Simulation summary

Task: estimate the LDA result for a Rb-for-K substitution in KScO2 (space group R-3m, rhombohedral) (1 of 7 replaced).
Answer: length of lattice vector a 3.174 Å, lattice parameter c 18.09 Å, average bond length at the dopant site (6 nearest neighbors) 2.690 Å and volumetric strain based on volume per atom 1.143 %

Q: What does PBE give for Te substituting for Br in vacancy-ordered double perovskite Rb2SnBr6 (space group Fm-3m) (4.17% Te)?
A: The length of lattice vector a is 11.02 Å, the avg. dopant–NN distance is 2.800 Å and the volumetric strain based on volume per atom is 0.661 %.